Computed values

Within DFT-r2SCAN, MoZn7 in Fm-3m is found to have a resistivity at 300 K of a square wire 8 nm wide in r2SCAN, with any correction for spin-orbit coupling of 41.4 μΩ cm, a Drude lifetime of the electrons at 300 K of 14.5 fs, a phonon-limited resistivity at 77 K by Ziman's formula in r2SCAN, with any correction for spin-orbit coupling of 2.81 μΩ cm, a plasma energy in r2SCAN of 4.42 eV, a rise of the phonon-limited resistivity with temperature at 300 K in r2SCAN, with any correction for spin-orbit coupling of 0.359 % per K and a ratio of the highest to the lowest resistivity by direction in r2SCAN, with any correction for spin-orbit coupling of 1.00.

Within DFT-r2SCAN, In2AlN3 in Cmc2_1 is found to have an energy of formation of -0.60 eV/atom.

Within DFT-r2SCAN, Ca2In2S5 in P-3m1 is found to have an energy of formation of -1.49 eV/atom.

the (0001) Sr2Zn7 surface in R-3m was studied in DFT-r2SCAN, where its work function equals 2.07 eV.